Simulation summary

DD-RSH-CAM gives an Ir_Al center in MgAl2O4 spinel (remark: this charge state isn't settled) a nearest-neighbor Ir-O distance (charge state +1) of 1.97 angstrom, an off-centre displacement of the Ir atom at charge +1 of 0.00 angstrom, a nearest-neighbor Ir-O distance (charge state 0) of 2.03 angstrom, an off-centre displacement of the Ir atom at charge 0 of 0.01 angstrom, a nearest-neighbor Ir-O distance (charge state -1) of 2.07 angstrom and an off-centre displacement of the Ir atom at charge -1 of 0.00 angstrom.
DD-RSH-CAM predicts that Ir on Dy's site in Dy2O3 [Ia-3] (on the 8a site with 6 O neighbours at a mean 2.28 Å) (remark: this charge state isn't settled) has a nearest-neighbor Ir-O distance (charge state +3) of 1.92 angstrom, an off-centre displacement of the Ir atom at charge +3 of 0.00 angstrom, a nearest-neighbor Ir-O distance (charge state +2) of 1.97 angstrom, an off-centre displacement of the Ir atom at charge +2 of 0.00 angstrom, a nearest-neighbor Ir-O distance (charge state +1) of 2.02 angstrom and an off-centre displacement of the Ir atom at charge +1 of 0.00 angstrom.